Computed values

r2SCAN predicts that Li2HfV6N9 in P63/mcm has an E_f of -1.28 eV atom⁻¹.
r2SCAN+U predicts that NbMoO4 in Pbcn has an E_f of -2.57 eV atom⁻¹.
r2SCAN+rVV10 predicts that In2Al3Sb5 in C2221 has an E_f of -0.22 eV atom⁻¹.
optB86b-vdW gives Ba6O5 in P4/mmm an E_f of -2.46 eV atom⁻¹.
r2SCAN predicts that FeB-type ZrGe has an E_f of -0.88 eV atom⁻¹.
PBE0 predicts that LuZn2Hf2F15 in R3c has an E_f of -3.58 eV atom⁻¹.
r2SCAN gives MgSc2Zr2N5 in Immm an E_f of -1.93 eV atom⁻¹.
r2SCAN predicts that SrCoSiH in P4/nmm has an E_f of -0.49 eV atom⁻¹.
r2SCAN+rVV10 predicts that Bi2(CO3)3 in R3m has an E_f of -1.41 eV atom⁻¹.
r2SCAN predicts that Nb2MoBe2C4 in R-3m has an E_f of -0.31 eV atom⁻¹.
r2SCAN+U predicts that Fe3Al2Si3O12 in Ia-3d has an E_f of -2.71 eV atom⁻¹. Experiment gives Fe3Al2Si3O12 (Ia-3d) a formation enthalpy of -5264.7 kJ/mol (almandine, 298 K).
r2SCAN gives Yb2OsH6 in Fm-3m an E_f of -0.68 eV atom⁻¹.